crystal  symmetry  case  method  remark  result
Al–Cp bond cleavage in CpAl(N(CH3)2)2* yielding Al(N(CH3)2)2* and surface-bound Cp on the Al/Co termination of CoAl(110)  -  -  rev-vdW-DF2  this method puts whole depositions too far uphill; the program warned about an electronic state  reaction energy E_rxn, non-interacting separate adsorbates -0.01 eV
a-Al2O3 surface at a coverage of 7.2 F nm⁻²  -  etch step *AlF + HF(g) → *AlF-F + H (on 1 O) (HF splitting its H-F bond), at a site with one Al that starts bonded to F at 1.78, O at 1.80, O at 1.88, O at 1.88 and O at 1.88 Å, 1.11 nm² cell  rev-vdW-DF2//r2SCAN+rVV10  not checked against measurements; a surface atom is also pulled from its site; one patch of a glass that a learned potential made; one site of one small amorphous model; the surface is metastable, as it has a lower form  reaction energy from separated reactants to product -1.35 eV
gaseous Al(iPr)  -  name: isopropylaluminium  ωB97X-D3(BJ)  -  net Hirshfeld charge on the Al atom 0.24 e; iPr group charge (Hirshfeld) -0.24 e
gas-phase dissociative ionization e⁻ + SnMe3(dmp) → SnMe3⁺ + dmp + 2 e⁻  -  dmp: 3-dimethylaminopropyl  B2GP-PLYP-D3(BJ)//ωB97X-D3(BJ)  not checked against measurements  0 K thermochemical threshold energy 9.22 eV
a shorted capacitor of wurtzite AlN (0001) between Ru(0001) electrodes  -  6 cation planes thick, hcp Ru strained to fit the film, abrupt single-domain model, at the interface that the polarization points away from  r2SCAN+rVV10  not checked against measurements  surface density of contacts between the film's N and the electrode's Ru 12.0 per nm²; closest N(film)···Ru(electrode) contact 2.18 Å; average N(film)–Ru(electrode) bond length 2.20 Å; surface density of contacts between the film's Al and the electrode's Ru 16.0 per nm²; closest Al(film)···Ru(electrode) contact 2.81 Å; average Al(film)–Ru(electrode) bond length 2.91 Å
a-Si3N4 with 4.3 NH2/nm² and 4.3 NH/nm²  -  etch step (*N)SiF3 + HCl(g) → *NH + SiClF3(g) (HCl breaking the last Si-N back bond; once the site has reacted with 2 HF), reaction site: Si, initial bonds to F: 1.58, 1.58 and 1.58 Å, to N: 1.67 Å, bond broken: 1.67 Å, cell area: 1.16 nm²  transition-state theory on rev-vdW-DF2//r2SCAN+rVV10  r2SCAN+rVV10 missed its lab check on barriers; its edge-sharing tetrahedra may be unusually reactive; one patch of a glass that a learned potential made; one site of one small amorphous model; the surface is metastable, as it has a lower form  log10 reaction rate (s⁻¹ per free site, from gas, 1 Torr, 25 °C) -6.4; log10 reaction rate (s⁻¹ per free site, from gas, 1 Torr, 250 °C) -2.9; log10 reaction rate (s⁻¹ per free site, from gas, 1 Torr, 600 °C) -0.9; log₁₀ of the surface reaction rate constant k (s⁻¹) from the adsorbed state at 25 °C -1.0; log₁₀ of the surface reaction rate constant k (s⁻¹) from the adsorbed state at 250 °C 4.1; log₁₀ of the surface reaction rate constant k (s⁻¹) from the adsorbed state at 600 °C 6.8
a-In-Zn-O (cation ratio In:Zn = 1:1)  -  O atom (bonded to 3 In and 1 Zn; 3.63 Å from the defect) at an O vacancy (charge 0; the missing O was bonded to 1 In and 3 Zn; nearest metals In at 1.7 Å, Zn at 1.7 Å, Zn at 1.7 Å, Zn at 2.6 Å and Zn at 3.3 Å)  HSE06 on r2SCAN geometries  such values missed their lab check; a learned potential made the glass  C_Q (e²qQ/h) of ¹⁷O -2.92 MHz
oxygen vacancy near the interface between a HfO2/SiO2 stack and Si0.75Ge0.25(001) strained to the silicon lattice  -  1.2 Å into the amorphous SiO2 from interface 1, the upper (001) face of Si0.75Ge0.25 against SiO2, total charge 0, reaction: Si-Si + H2 → Si-H + H-Si  HISS + transition-state theory with a kT/h prefactor  one path at one site in one model; not checked against measurements  log10 kf (kf in s⁻¹, ZPE-corrected) at 125 °C -13.4; log10 kf (kf in s⁻¹, ZPE-corrected) at 400 °C -2.4; log10 of the ZPE-corrected reverse rate constant in s⁻¹ at 125 °C -32.8; log10 of the ZPE-corrected reverse rate constant in s⁻¹ at 400 °C -13.9
Si(100)-(2×1) surface with every surface dimer terminated by one F per atom  -  etch step (*Ge)SiF3 + F2(g) → *GeF + SiF4(g) (F2 breaking the last Si-Ge back bond; once the site has reacted with 2 F2; Ge in place of three of the site's Si neighbours), surface unit cell of 1.18 nm²  ωB97M-V//r2SCAN+rVV10  not checked against measurements  E_ads before reaction (negative = bound) -0.09 eV; E_rxn, isolated reactants to isolated products -6.80 eV
Zr5GaSn3  No. 193  geometry optimized at the r²SCAN level  r²SCAN  -  average carrier speed at the Fermi level 3.44 ×10⁵ m/s
gaseous InHFCl  -  name: chlorofluorohydridoindium  ωB97M-V//ωB97X-D3(BJ)  -  In 5p character of the added electron's orbital in the geometry-optimised anion 38 %; In 5s character of the added electron's orbital in the geometry-optimised anion 30 %; H 1s character of the added electron's orbital in the geometry-optimised anion 11 %; Cl 3p character of the added electron's orbital in the geometry-optimised anion 9 %; F 2p character of the added electron's orbital in the geometry-optimised anion 5 %; residual weight of the relaxed anion's extra-electron orbital after projecting out the occupied free-atom shells 7 %
an O vacancy in amorphous In-Ga-Zn oxide (In:Ga:Zn = 5:1:3)  -  168-atom sample no. 5  HSE06 + transition-state theory with r2SCAN prefactors  a learned potential made the glass; not checked against measurements  log10 of the defect diffusion coefficient in cm²/s for charge state +2 at 100 °C -20.0; log10 of the defect diffusion coefficient in cm²/s for charge state +2 at 200 °C -16.0; log10 of the defect diffusion coefficient in cm²/s for charge state +2 at 300 °C -13.4; log10 of the defect diffusion coefficient in cm²/s for charge state +2 at 400 °C -11.6
polar orthorhombic (Pca21) Hf0.75Zr0.25O2 with Sc on 6.25% of the cation sites and compensating vacancies on 1.56% of the O sites  -  zero pressure, one Hf23Zr7Sc2O63 SQS  GGA-PBEsol  -  mean strain-clamped static permittivity, electronic plus ionic 23.0; ε11^S (static, a = long axis) 20.4; constant-strain static dielectric constant, b-axis component 24.8; static dielectric constant along the polar c axis at fixed strain 23.9
pyridine adsorbed on the clean W(110) surface  -  molecular adsorbate, areal density 0.88 nm⁻²  rev-vdW-DF2  the same calculation in r2SCAN+rVV10 missed its lab check  adsorption energy E_ads (negative = exothermic) -2.92 eV
isolated system of one neutral indium atom and one neutral platinum atom  -  Φ = V/VC, with VC the bare-nucleus Coulomb repulsion, lowest electronic state found  scalar-relativistic r2SCAN  not checked against measurements  interatomic screening function at 0.9 Å separation 0.00783; interatomic screening function at 1 Å separation 0.00551
gaseous PHF2  -  name: difluorophosphine  r2SCAN-D4//ωB97X-D3(BJ)  this method's mean absolute error is over its lab check's limit  VIE 10.63 eV
adsorbed SiH3 on the Ni-terminated (100) surface of δ-Ni2Si (axis convention b < a < c)  -  -  rev-vdW-DF2  -  net Bader charge of the adsorbate 0.13 e; ΔWF on adsorption, 1.05 nm² per adsorbate -0.06 eV; highest harmonic vibrational frequency of the adsorbate 2159 cm-1
6-cation-layer free-standing (10-10) slab of hexagonal wurtzite ZnO (P63mc)  -  (2×1) cell, 3 H2O(ads)/34 Å² on each side  r2SCAN+rVV10  not checked against measurements  effective coordination number in cation layer 1 from the surface, averaged over both faces 4.0; effective coordination number in cation layer 2 from the surface, averaged over both faces 4.0; effective coordination number in cation layer 3 from the surface, averaged over both faces 4.0
ZnInGaO4  No. 160  Na-for-In substitution  DD-RSH-CAM  a further charge may be stable  upper limit of the stable charge-state range 0.00 e; lower limit of the stable charge states -2 e
adsorbed Al atom on Al-terminated RuAl(100) (CsCl structure)  -  bulk-truncated surface, most stable termination  RPBE + transition-state theory with r2SCAN vibrations  the same calculation in r2SCAN missed its lab check on pure metals' adatoms; uses lower magnetic states in which it wasn't relaxed  common logarithm of the diffusion coefficient of the individual defect in cm²/s at 300 °C -6.1; common logarithm of the surface mass-transport product δD (cm³/s) in stoichiometric material at 100 °C -39.0; common logarithm of the surface mass-transport product δD (cm³/s) in stoichiometric material at 300 °C -28.5; common logarithm of the surface mass-transport product δD (cm³/s) in stoichiometric material at 400 °C -25.6
bare Rh(111)  -  C atom (in C4MoO4; bonded to O and Mo, and to Rh of the surface) of reacted Mo(CO)6 (split into C4MoO4 (on Rh) and 2 × CO (on Rh)), coverage 1.01 per nm²  PBEsol ΔSCF on r2SCAN+rVV10 geometries  not checked against measurements; other products may be lower  C 1s core-level shift (work function of the adsorbate-free surface added) with respect to C bound to O and Mo in gaseous molybdenum hexacarbonyl -2.89 eV
H_i defect in amorphous In-Ga oxide, cation ratio In:Ga = 1:5  -  Ga–H configuration (1.53 Å), 2.37 Å between H and the closest O, charge state q = -1  r²SCAN  a learned potential made the glass; this method's wavenumbers just missed their lab check  highest harmonic vibrational frequency of H 2073 cm-1; H Bader charge -0.37 e
gas-phase reaction GeH3(NCO) → GeH2 + HNCO  -  -  ωB97M-V//PBE0-D3(BJ)  not checked against measurements  enthalpy of activation at 298 K (one step) 248.6 kJ/mol; ΔG‡ (298 K, 1 bar), one step 248 kJ/mol; ΔG‡ (500 K, 1 bar), one step 247 kJ/mol; ΔG‡ (700 K, 1 bar), one step 247 kJ/mol
O in an interstitial position at the (211) twin GB of C11b MoSi2  -  one impurity atom per 0.85 nm²  RPBE  not checked against measurements  change in ideal work of separation per segregant atom, Rice-Wang thermodynamic model, segregant remaining at its as-fractured site (negative if embrittling) -1.98 eV